Calculated properties

Ge2 Si1 Sn1 (space group I-42d) (temperature: 300, doping: 20) was studied in r2SCAN with spin-orbit coupling, where its inertial (conductivity) effective mass at 300 K with 10²⁰ electrons/cm³ equals 0.18 m_e, its n-type PF_max (300 K, τ = 10 fs) equals 20.5 μW/(cm K²), its maximum n-type power factor along the best axis at 300 K (τ = 10 fs) equals 23.2 μW/(cm K²), its hole m*_cond at p = 10²⁰ cm⁻³ and 300 K equals 0.32 m_e, its (S²σ)_max for hole doping (CRTA, τ = 10 fs, T = 300 K) equals 5.9 μW/(cm K²) and its (S²σ)_max for hole doping along the highest-PF axis (CRTA, τ = 10 fs, T = 300 K) equals 6.2 μW/(cm K²).